formula	space group	case	method	remark	result
Mg₂SiO₄	Cmc2₁	cobalt substitutional on silicon, sublattice concentration 1/10	HSE06	-	lattice constant a 2.765 angstrom; length of lattice vector b 9.379 angstrom; length of lattice vector c 9.375 angstrom; mean distance between the dopant and its 6 nearest neighbours 1.880 angstrom; change in average atomic volume 0.456 %
magnesium nickel oxide Mg₄NiO₅	C2/m	iron substitutional on nickel, sublattice concentration 1/5	HSE06	-	theoretical energy gap between occupied and unoccupied states 3.308 eV; net μ_spin per cell 12 Bohr magnetons; largest single-site spin moment (m_max) 3.642 Bohr magnetons
InAl₂P₂Sb	P3m1	-	HSE06	doubtful	theoretical VBM–CBM gap 0.22 eV
(0 0 1) intermetallic CaMg₃Zn surface	P2₁/m	thickness t = 7.8 Å	r²SCAN	doubtful	electronic density of states near the Fermi level (within about 0.2 eV) 0.480 states/eV per atom
HfTi₅C₃N₃	P4mm	neutral hafnium vacancy, pure-element reservoirs, 48-atom supercell	HSE06	doubtful: it includes the strain energy of another functional's geometry	formation energy E_f 6.24 eV
SrCaNi3	P3m1	(11-20) surface, 4.0 Å film	r²SCAN	-	electronic density of states near the Fermi level (within about 0.2 eV) 1.128 states/eV per atom
Sn₃Ge₂Se₁₀	P3̄m1	indium substitutional on tin (site 2 of 2), sublattice concentration 1/9	r2SCAN+rVV10	-	electronic density of states near the Fermi level (within about 0.4 eV) 0.339 states/eV per atom
CsRb3Sr4Sb4	I4mm	-	PET-OMAD-S (machine-learned potential)	-	average volume per atom 44.7 Å³/atom
UO2F2	R-3m	S substituting for O, 1 in 14	r2SCAN0	-	theoretical largest eigenvalue gap in the neighborhood of the Fermi level 4.118 eV; theoretical energy gap between occupied and unoccupied states 4.118 eV
NaAcTe2	-	(11-20) film, about 9 Å thick ({110} on the underlying cubic axes)	MS0	-	theoretical VBM–CBM gap 2.03 eV
(1 1 1) intermetallic WMo surface	Fd3̄m	thickness t = 7.3 Å	r²SCAN	-	mean nearest-neighbor separation 2.580 angstrom; extent of the slab's atomic coordinates along the surface normal 5.860 angstrom; minimum interatomic distance 2.498 angstrom
In₃AlP₂Sb₂	Cmm2	arsenic substitutional on antimony, sublattice concentration 1/8	GGA-PBEsol	-	substitutional energy -0.47 eV
ZrSn₃S₆Se₂	P3m1	arsenic substitutional on sulfur (site 4 of 6), sublattice concentration 1/18	r2SCAN+rVV10	-	net μ_spin per cell 1 Bohr magnetons; largest single-site spin moment (m_max) 0.389 Bohr magnetons
CaIrO4	P21/c	(010) surface, 7.7 Å film	HSE06	doubtful	largest single-site spin moment (m_max) 0.901 Bohr magnetons
intermetallic MnFe₅Ni₆	P4/mmm	cobalt substitutional on nickel (site 1 of 3), 16.7% Co doping	LDA	-	electronic density of states near the Fermi level (within about 0.4 eV) 1.149 states/eV per atom; spin polarisation of the electronic states near the Fermi level -40.03 %; net μ_spin per cell 21.31 Bohr magnetons; largest single-site spin moment (m_max) 3.137 Bohr magnetons
(0 0 1) intermetallic TiV₃ surface	Cmcm	thickness t = 8.4 Å	HSE06	-	theoretical VBM–CBM gap 0.00 eV